{"compound": "Sc₂TaNbO₈", "space_group": "Immm, #71", "method": "HSE06", "remark": "doubtful: it includes the strain energy of another functional's geometry", "energy of mixing ΔE_mix (reference states: ScTaO₄ and ScNbO₄, both in space group Cmmm) [meV per atom]": 0.158}